We ran r²SCAN+rVV10 on the band of the twist of SiH2 bonded to two O (mixed with the torsion of OH bonded to Si; one mode per cell) at the reacting site after the step O-SiH2(NEt2)* + H2O → O-SiH2(OH)* + HNEt2 (earlier: SiH2(NEt2)2 binds at O-H and loses NEt2 as HNEt2) on OH-terminated amorphous InGaZnO4 (6.9 OH nm⁻²) (1.2 nm² supercell) (remark: one small patch, and a learned potential made the glass; the product may have lower forms) and found that its portion of the band attributable to the stated motion is 60 %.

When one Sr atom on free-standing monolayer 1H-MoTe2 with O in place of one Te of the upper face is calculated with HSE06+rVV10 on r²SCAN+rVV10 geometries (remark: the same calculation in r2SCAN+rVV10 missed its lab check), the depth of the deepest binding site below the free-atom energy (positive if bound) is 3.35 eV, the energy at the penetration transition state, referenced to the free atom is 0.56 eV, the energy of the lowest-energy site referenced to the adatom on the pristine sheet is -1.86 eV and the transition-state energy of through-layer migration, adatom on the pristine layer as reference is 2.05 eV.

When a Ga atom (bonded to 4 O; 3.38 Å from the defect) at an O vacancy (charge +2; the missing O was bonded to 3 Ga; nearest metals Ga at 1.4 Å, Ga at 2.2 Å, Ga at 2.4 Å, Ga at 3.4 Å and Ga at 3.5 Å) in non-crystalline In-Ga oxide of metal composition In:Ga = 1:5 is calculated with r2SCAN (remark: not checked against measurements; a learned potential made the glass; the structure isn't a minimum in HSE06; includes a lasting rearrangement of the glass; without the cell's charged background, about 0.2 eV higher per unit of positive charge; with the core hole its sign may differ), the initial-state Ga 1s binding energy relative to the average for gallium in the defect-free film is 0.33 eV and the initial-state Ga 1s core-level binding energy shift relative to the same atom in the defect-free structure is 0.56 eV.

When the first transition state in the aqueous cleavage of the Ti-N bond of Ti(OH)3-NHTi(OH)3 (a cluster model of the oxidised surface of a nitride of Ti) by HO2⁻ (keeping its O-O bond) (3 further explicit waters, etchant at 1 mol/L, a path on which the metal first binds the new group; at this point: Ti-O forms) is calculated with ωB97M-V/SMD//B3LYP-D4, the Ti-N Wiberg bond order (bond to the leaving group) is 0.61.

When a struck Ga lattice atom in InGaAs2 (CuAu-ordered ZB, knock-on atom with 4 As neighbours, 144-atom box at 0 K, recoil direction [0.33 -1 -0.5], 25° off the nearest bond, undeflected path passing 1.0 Å from the As atom 2.3 Å ahead, single 11.9 eV recoil run) is calculated with r²SCAN molecular dynamics, the distance of the primary knock-on atom (PKA) from its initial position at 6.96 fs is 0.40 angstrom, the distance of the primary knock-on atom (PKA) from its initial position at 8.99 fs is 0.51 angstrom, the distance of the primary knock-on atom (PKA) from its initial position at 13.29 fs is 0.73 angstrom, the distance of the primary knock-on atom (PKA) from its initial position at 18.23 fs is 0.94 angstrom, the distance of the primary knock-on atom (PKA) from its initial position at 27.94 fs is 1.22 angstrom and the distance of the primary knock-on atom (PKA) from its initial position at 40.45 fs is 1.50 angstrom.

When a W vacancy near the interface of a-Al2O3 on single-layer WSe2 (3.2 Å into the 2D WSe2 monolayer from interface 2, 6 Se nearest neighbours) is calculated with r²SCAN+rVV10 (remark: one site in one model; one charge is only metastable; includes a wider rearrangement of the stack; the carrier is trapped on other atoms nearby; not converged with the cell's size; a broken-symmetry spin state; the same calculation in HSE06 missed its lab check), the ε(-3/-4) − E_VBM (monolayer WSe2) is 1.51 eV.

We ran r2SCAN on an O atom (bonded to 1 Ga and 3 Zn; 2.77 Å from the defect) at interstitial H (charge +1; as a hydroxyl; nearest metals Zn at 2.3 Å, Zn at 2.3 Å, Zn at 2.4 Å, Zn at 2.6 Å and Zn at 2.9 Å) in amorphous Ga-Zn oxide (Ga:Zn = 1:5) (remark: not checked against measurements; a learned potential made the glass; without the cell's charged background, about 0.2 eV higher per unit of positive charge; with the core hole its sign may differ) and found that its initial-state O 1s binding energy relative to the average for oxygen in the defect-free film is -0.01 eV and its initial-state O 1s core-level binding energy shift relative to the same atom in the defect-free structure is 0.12 eV.

We ran transition-state theory on HSE06-D3(BJ)//r²SCAN+rVV10 on the reaction O-GaEt2* + NH2 → O-GaEt(CH2CH2)* + NH3 (hydrogen abstraction by a radical; following O-H* + GaEt3 → O-GaEt2* + C2H6; the grafted Ga is bonded to one O and one OH of the surface) on α-cristobalite SiO2(101) surface with 4.9 single silanol groups/nm² (1.63 nm² surface cell) (remark: not checked against measurements; depends by tenths of an eV on whether the radical is hydrogen-bonded; depends on whether the radical takes a hydrogen bond) and found that its log10 of the first-order rate constant in s⁻¹ for barrier crossing from the adsorbed state at 400 °C is 10.2.